Computed values

## wurtzite GaN (P63mc), Ca on Ga's site next to Mn on Ga's site, charge -1, spin 2, about Cs symmetry, nucleus: Ga with 4 N at 1.94 to 1.95 Å, 3.12 Å from the atom with the most spin, mean of 2 alike
HSE results
remark: the sign means little, as η is near 1
quadrupole coupling eQVzz/h of ⁶⁹Ga: 2.03 MHz
field-gradient asymmetry η: 0.91